First-principles data

DFT (LDA) gives a neutral Al vacancy (site 1 of 2) in defect chalcopyrite CdAl2S4 in I-4 (35-atom cell, from the pure elements) (remark: doubtful: it includes the strain energy of another functional's geometry) a formation energy of 5.79 eV.
MACE-MPA-0 (machine-learned potential) predicts that a neutral hydrogen interstitial in Ge2HfO8Sn in No. 5 (24-atom cell, from the pure elements) has a formation energy of 0.18 eV.
DFT (LDA) gives the neutral nitrogen vacancy (next to 3 Sn) in N8Si3Sn3 in No. 174 (28-atom cell, from the pure elements) (remark: doubtful: it includes the strain energy of another functional's geometry) a formation energy of 2.18 eV.
DFT-PBE predicts that a neutral N vacancy in AlBNP in P3m1 (under -1% of biaxial strain in the (0001) plane (on the ordered crystal's own axes), 36-atom cell, from the pure elements) has a formation energy of 4.52 eV.
DFT-PBEsol gives the neutral sulfur vacancy in wurtzite cadmium sulfide (36-atom cell, S-rich) (remark: doubtful) a formation energy of 2.76 eV.
SevenNet-0 (machine-learned potential) gives the neutral hafnium vacancy in rock salt hafnium nitride (32-atom cell, N-rich) a formation energy of -1.62 eV.
DFT-PBEsol predicts that a neutral Al vacancy in Ga2AlAs3 in P21 (24-atom cell, from the pure elements) has a formation energy of 3.53 eV.
DFT-PBE gives a neutral Hf vacancy (site 1 of 3) in Hf3ZrO8 in P1 (24-atom cell, from the pure elements) a formation energy of 15.85 eV.
PBE+D3(BJ) predicts that the neutral selenium vacancy (site 5 of 5) in Ga8S3Se5 in No. 156 (48-atom cell, from the pure elements) has a formation energy of 2.60 eV.
PBE+D3(BJ) gives the neutral tin vacancy in MgO2Sn in No. 11 (32-atom cell, from the pure elements) (remark: doubtful: it includes the strain energy of another functional's geometry) a formation energy of 3.82 eV.
DFT-PBE predicts that the neutral lanthanum vacancy in La2C3 (lanthanum sesquicarbide) in No. 220 (40-atom cell, La-rich) has a formation energy of 1.92 eV.
DFT-r2SCAN predicts that a neutral Li interstitial in BiSbS3 in P-1 (30-atom cell, from the pure elements) (remark: doubtful: it includes the strain energy of another functional's geometry) has a formation energy of -0.95 eV.
PET-OMAD-S (machine-learned potential) predicts that a neutral N interstitial in Y3Pd4 in R-3 (28-atom cell, Y-rich) has a formation energy of -0.46 eV.
PET-MAD-S 1.6 (machine-learned potential) predicts that a neutral tin-on-germanium antisite in C2GeSi2Sn in No. 8 (36-atom cell, from the pure elements) has a formation energy of 1.35 eV.
PET-OMat-S (machine-learned potential) predicts that neutral interstitial hydrogen in fluorite-type lanthanum dihydride in No. 225 (48-atom cell, H-rich) has a formation energy of -0.46 eV.
DFT-PBEsol gives the neutral nitrogen vacancy (next to 1 Al) in AlIn2N3 in No. 44 (30-atom cell, from the pure elements) a formation energy of 2.25 eV.
DFT-PBEsol gives a neutral yttrium-on-scandium antisite (site 1 of 3) in N2ScY in No. 8 (36-atom cell, from the pure elements) a formation energy of 0.48 eV.
DFT-PBE predicts that a neutral Al-on-Sc antisite in Sc2AlN3 in Immm (30-atom cell, from the pure elements) has a formation energy of 1.63 eV.
DFT-r2SCAN gives neutral interstitial carbon in Al2C4Ta3Ti3 in No. 156 (48-atom cell, from the pure elements) a formation energy of 0.84 eV.
DFT-r2SCAN gives a neutral oxygen interstitial in C3Hf2NZr2 in No. 166 (32-atom cell, from the pure elements) a formation energy of 0.90 eV.
MACE-MPA-0 (machine-learned potential) predicts that a neutral single vacancy in hcp aluminum (36-atom cell, from the pure elements) has a formation energy of 0.63 eV. As measured, Al (fcc, Fm-3m) has a vacancy formation energy of 0.67 eV (weighted average of published experiments).
DFT-PBE predicts that a neutral zirconium-on-titanium antisite (site 1 of 2) in Si8Ti3Zr in No. 38 (36-atom cell, from the pure elements) has a formation energy of -0.22 eV.
BLYP predicts that the neutral lanthanum vacancy in LaRbS2 in No. 166 (28-atom cell, from the pure elements) (remark: doubtful: it includes the strain energy of another functional's geometry) has a formation energy of 9.74 eV.
PET-OMat-S (machine-learned potential) predicts that a neutral Ta vacancy in TaNbSSe3 in P3m1 (24-atom cell, from the pure elements) (remark: doubtful: it includes the strain energy of another functional's geometry) has a formation energy of 4.18 eV.
SevenNet-l3i5 (machine-learned potential) gives the neutral nickel vacancy (site 4 of 4) in Ni5Pt3Si8 in No. 8 (32-atom cell, from the pure elements) a formation energy of 1.38 eV.
DFT-PBEsol gives neutral interstitial arsenic in AlAs3InSc in No. 156 (24-atom cell, from the pure elements) a formation energy of 1.36 eV.
DFT-PBE gives a neutral molybdenum-on-tungsten antisite in Mo3W in No. 166 (32-atom cell, W-rich) (remark: doubtful: it includes the strain energy of another functional's geometry) a formation energy of -0.05 eV.
DFT-r2SCAN gives a neutral hydrogen interstitial in CNNbTa in No. 25 (32-atom cell, from the pure elements) a formation energy of -0.15 eV.
DFT-PBE predicts that a neutral hydrogen interstitial in MgO6Zn5 in No. 8 (24-atom cell, from the pure elements) has a formation energy of 1.41 eV.
DFT-r2SCAN gives the neutral aluminum vacancy in Al4CoNi3 in No. 229 (32-atom cell, from the pure elements) (remark: doubtful: it includes the strain energy of another functional's geometry) a formation energy of 2.78 eV.
PET-OMat-S (machine-learned potential) predicts that the neutral aluminum vacancy in AlCuSe4Si in No. 82 (35-atom cell, from the pure elements) has a formation energy of 3.53 eV.
MACE-MPA-0 (machine-learned potential) gives a neutral Ga vacancy (site 1 of 2) in In3Ga2PAs4 in Cm (30-atom cell, from the pure elements) a formation energy of 2.32 eV.